Simulation summary

r²SCAN gives SrPtIn2 (space group Cmcm, orthorhombic) an electrons per atom (filled shells, Pt 5d) of 9.2, a band centre from the Fermi level (filled shells, Pt 5d) of -3.27 eV, an electrons per atom (filled shells, In 5s) of 1.3, a band centre from the Fermi level (filled shells, In 5s) of -5.67 eV, an electrons per atom (filled shells, In 5p) of 2.3 and a band centre from the Fermi level (filled shells, In 5p) of -2.78 eV.
r²SCAN predicts that KCaBeF5 (space group C2/c) has an electrons per atom (filled shells, K 3p) of 6.0, a band centre from the valence band top (filled shells, K 3p) of -9.16 eV, an electrons per atom (filled shells, F 2p) of 5.7 and a band centre from the valence band top (filled shells, F 2p) of -1.05 eV.
r²SCAN gives ScPt3Zn2 (space group P4/mmm, tetragonal) an electrons per atom (filled shells, Sc 3d) of 1.9, a band centre from the Fermi level (filled shells, Sc 3d) of -2.96 eV, an electrons per atom (filled shells, Pt 5d) of 9.2, a band centre from the Fermi level (filled shells, Pt 5d) of -3.71 eV, an electrons per atom (filled shells, Zn 3d) of 10 and a band centre from the Fermi level (filled shells, Zn 3d) of -7.55 eV.
r²SCAN predicts that La2Y3Ga4 (space group P2_1/c, monoclinic) has an electrons per atom (filled shells, Ga 4s) of 1.2, a band centre from the Fermi level (filled shells, Ga 4s) of -5.80 eV, an electrons per atom (filled shells, Ga 4p) of 2.4 and a band centre from the Fermi level (filled shells, Ga 4p) of -1.21 eV.
r²SCAN gives Ce(BH4)3 (space group Fm-3c, cubic) an electrons per atom (filled shells, H 1s) of 0.9 and a band centre from the valence band top (filled shells, H 1s) of -4.99 eV.
r²SCAN predicts that Ni4PdAu (space group F-43m) has an electrons per atom (filled shells, Ni 3d) of 8.8, a band centre from the Fermi level (filled shells, Ni 3d) of -1.84 eV, an electrons per atom (filled shells, Pd 4d) of 9.4, a band centre from the Fermi level (filled shells, Pd 4d) of -2.78 eV, an electrons per atom (filled shells, Au 5d) of 9.7 and a band centre from the Fermi level (filled shells, Au 5d) of -4.70 eV.
r2SCAN+U predicts that AgMnF5 (space group P-1) has an electrons per atom (filled shells, Ag 4d) of 9.5, a band centre from the Fermi level (filled shells, Ag 4d) of -1.89 eV, an electrons per atom (filled shells, Mn 3d) of 4.7, a band centre from the Fermi level (filled shells, Mn 3d) of -4.52 eV, an electrons per atom (filled shells, F 2p) of 5.6 and a band centre from the Fermi level (filled shells, F 2p) of -4.10 eV.
r²SCAN gives PtZnIn4 (space group P4/mmm, tetragonal) an electrons per atom (filled shells, In 5p) of 2.1 and a band centre from the Fermi level (filled shells, In 5p) of -3.51 eV.
r²SCAN predicts that LaFe9Ge4 (space group I4/mcm, tetragonal) has an electrons per atom (filled shells, La 5d) of 2.4, a band centre from the Fermi level (filled shells, La 5d) of -2.43 eV, an electrons per atom (filled shells, La 4f) of 0.2, a band centre from the Fermi level (filled shells, La 4f) of -1.61 eV, an electrons per atom (filled shells, Fe 3d) of 6.7 and a band centre from the Fermi level (filled shells, Fe 3d) of -2.70 eV.
r²SCAN gives Pd9PtBi2 (space group P4/mmm, tetragonal) an electrons per atom (filled shells, Pd 4d) of 9.3, a band centre from the Fermi level (filled shells, Pd 4d) of -2.54 eV, an electrons per atom (filled shells, Pt 5d) of 9.0, a band centre from the Fermi level (filled shells, Pt 5d) of -2.40 eV, an electrons per atom (filled shells, Bi 6s) of 1.7 and a band centre from the Fermi level (filled shells, Bi 6s) of -11.28 eV.
r²SCAN predicts that La2MgAl3 (space group R-3m, rhombohedral) has an electrons per atom (filled shells, La 5d) of 2.5, a band centre from the Fermi level (filled shells, La 5d) of -1.87 eV, an electrons per atom (filled shells, La 4f) of 0.1, a band centre from the Fermi level (filled shells, La 4f) of -1.24 eV, an electrons per atom (filled shells, Al 3p) of 2.3 and a band centre from the Fermi level (filled shells, Al 3p) of -2.42 eV.
r²SCAN gives UIrSn (space group P-62m, hexagonal) an electrons per atom (filled shells, U 6d) of 2.7, a band centre from the Fermi level (filled shells, U 6d) of -3.13 eV, an electrons per atom (filled shells, U 5f) of 2.9, a band centre from the Fermi level (filled shells, U 5f) of -0.78 eV, an electrons per atom (filled shells, Ir 5d) of 7.9 and a band centre from the Fermi level (filled shells, Ir 5d) of -3.09 eV.
r²SCAN gives WMnPd14 (space group P4/mmm, tetragonal) an electrons per atom (filled shells, W 5d) of 4.6, a band centre from the Fermi level (filled shells, W 5d) of -3.54 eV, an electrons per atom (filled shells, Mn 3d) of 5.4, a band centre from the Fermi level (filled shells, Mn 3d) of -2.97 eV, an electrons per atom (filled shells, Pd 4d) of 9.3 and a band centre from the Fermi level (filled shells, Pd 4d) of -2.76 eV.
r²SCAN gives Pd9ZnAl2 (space group P4/mmm, tetragonal) an electrons per atom (filled shells, Pd 4d) of 9.3, a band centre from the Fermi level (filled shells, Pd 4d) of -2.77 eV, an electrons per atom (filled shells, Zn 3d) of 10, a band centre from the Fermi level (filled shells, Zn 3d) of -6.94 eV, an electrons per atom (filled shells, Al 3p) of 1.9 and a band centre from the Fermi level (filled shells, Al 3p) of -3.90 eV.
r²SCAN predicts that Hf2MnRh (space group Fm-3m, cubic) has an electrons per atom (filled shells, Hf 5d) of 3.0, a band centre from the Fermi level (filled shells, Hf 5d) of -2.76 eV, an electrons per atom (filled shells, Mn 3d) of 6.0, a band centre from the Fermi level (filled shells, Mn 3d) of -1.36 eV, an electrons per atom (filled shells, Rh 4d) of 8.2 and a band centre from the Fermi level (filled shells, Rh 4d) of -3.79 eV.
r2SCAN+rVV10 predicts that W3MoTe2Se6 (space group P-6m2, hexagonal) has an electrons per atom (filled shells, W 5d) of 5.1, a band centre from the valence band top (filled shells, W 5d) of -3.09 eV, an electrons per atom (filled shells, Mo 4d) of 5.2, a band centre from the valence band top (filled shells, Mo 4d) of -3.32 eV, an electrons per atom (filled shells, Te 5s) of 1.8 and a band centre from the valence band top (filled shells, Te 5s) of -11.36 eV.